First-principles data

monoclinic CuAg₂O (C2/m) was studied in GGA-PBEsol, where its ΔHf equals -0.10 eV per atom. Within DFT-LDA, orthorhombic Mg₂AgGaSe₂S₂ (Fmm2) is found to have a ΔHf of -0.93 eV per atom. orthorhombic AuGaTe₂ (Ibam) was studied in r2SCAN+D3(BJ), where its ΔHf equals -0.27 eV per atom. orthorhombic Ga₃BP₄ (Amm2) was studied in GGA-PBEsol, where its ΔHf equals -0.17 eV per atom. Within MACE-MPA-0 (machine-learned potential), orthorhombic Ru₂Ni₃Al₅ (Cmmm) is found to have a ΔHf of -0.69 eV per atom. Within SG4, monoclinic Sr₃Cu₄Al₂ (C2/m) (remark: doubtful: it includes the strain energy of another functional's geometry) is found to have a ΔHf of -0.13 eV per atom. Within GGA-PBEsol, La8P4S3 (C2/m) is found to have a ΔHf of -1.76 eV per atom. orthorhombic MoPt₂Si₃ (Pmc2₁) was studied in r²SCAN, where its ΔHf equals -0.65 eV per atom. Within r²SCAN, MgY2Cd4 (C2/m) is found to have a ΔHf of -0.31 eV per atom. Within PET-OMat-S (machine-learned potential), tetragonal Fe₄Co₇Pt₃ (P4mm) is found to have a ΔHf of -0.05 eV per atom. Within MS-PBEl, orthorhombic Nb₅Ru₃ (Cmmm) (remark: doubtful: it includes the strain energy of another functional's geometry) is found to have a ΔHf of -0.28 eV per atom. Within GGA-PBEsol, CsLiCdO2 (C2/m) is found to have a ΔHf of -1.36 eV per atom. Within r2SCAN+rVV10, monoclinic CsAgBiCl₆ (C2) is found to have a ΔHf of -1.23 eV per atom. monoclinic GeSeTe (P2₁/m) was studied in rVV10, where its ΔHf equals -0.10 eV per atom. Within HSE, tetragonal MnPt₇Ge₂ (I4/mmm) (remark: doubtful: it includes the strain energy of another functional's geometry) is found to have a ΔHf of -0.58 eV per atom. hexagonal Nb₂Ni₃Al (P6₃/mmc) was studied in r2SCAN+rVV10, where its ΔHf equals -0.35 eV per atom. monoclinic Na₅SbO₅ (C2/m) was studied in GGA-PBEsol, where its ΔHf equals -1.60 eV per atom. Within r²SCAN, orthorhombic Au₄CuGa (Cmmm) is found to have a ΔHf of -0.08 eV per atom. monoclinic HfTiW₂As₄ (Cm) was studied in r²SCAN, where its ΔHf equals -0.52 eV per atom. In2AsSb (P4/nmm) was studied in PET-MAD-S 1.6 (machine-learned potential), where its ΔHf equals -0.05 eV per atom. Within r2SCAN+D4, tetragonal RbCaCl₃ (P4/mbm) (remark: doubtful: it includes the strain energy of another functional's geometry) is found to have a ΔHf of -2.60 eV per atom. hexagonal NbMo₃S₄Se₄ (P-6m2) was studied in r2SCAN+D3(BJ), where its ΔHf equals -0.93 eV per atom. Within HSE, trigonal Co₇Ge₃Si (P3m1) (remark: doubtful) is found to have a ΔHf of -0.14 eV per atom. cubic NiCuAl₂ (Fm-3m) was studied in OFR2 (remark: doubtful: it includes the strain energy of another functional's geometry), where its ΔHf equals -0.45 eV per atom.